a-InGaZnO (In:Ga:Zn = 3:1:1), O atom (bonded to 1 In and 2 Ga at 1.85 to 2.10 Å), non-defective cell, melt-quench realization 4; r2SCAN (remark: such values missed their lab check; a learned potential made the glass); ¹⁷O quadrupole coupling constant (C_Q): 6.18 MHz; quadrupolar asymmetry: 0.19